Simulation summary

Formula, Symmetry, Case, Theory, Remark, Result
monoclinic hafnium(IV) oxide, "P21/c, monoclinic", "Nb_Hf defect, charge 0, spin 1/2, about C1 symmetry, nucleus: Hf with 7 O at 2.03 to 2.26 Å, 3.28 Å from the atom with the most spin", r2SCAN on HSE06 geometries, -, net spin on the atom (in its Voronoi cell) 0.001 electrons
α-quartz silicon(IV) oxide, -, "nearest-neighbor C_O–Cu_i pair, spin state with total moment 0 μB for defect charge +3 and 1 μB for defect charge +2, metastable form of the defect at charge +2", HSE, "the same atoms are lower as another defect; a lower electronic state was found; the pair isn't bound at some charges; an unsure charge correction; one vibration describes it poorly; such barriers missed their lab check, and real ones can be far lower", classical capture barrier from the configuration-coordinate curves (hole capture at charge +2) 0.02 eV; Marcus capture barrier (hole capture at charge +2) 0.01 eV